First-principles data

| compound | symmetry | system | functional | remark | C_Q(⁶⁷Zn) [MHz] | spin density integrated over the atom's Voronoi cell [electrons] |
|---|---|---|---|---|---|---|
| wurtzite ZnO | P63mc | Li on Zn's site next to a vacancy of O, charge 0, spin 1/2, about Cs symmetry, nucleus: Zn with 3 O at 1.93 to 1.94 Å, 3.27 Å from the atom with the most spin | r²SCAN on HSE06 geometries | this charge is never the stable one | 41.6 | 0.165 |